Computed values

r2SCAN meta-GGA run on BaNi4O8 [R-3m], Si substituting for O (site 1 of 2), 1 in 16 finished: volumetric strain based on volume per atom = 2.118 %
r2SCAN meta-GGA run on hexagonal trilithium antimonide [#194], Hg_Li defect (9-fold site), 16.7% Hg-doped (remark: doubtful) finished: volumetric strain based on volume per atom = 2.365 %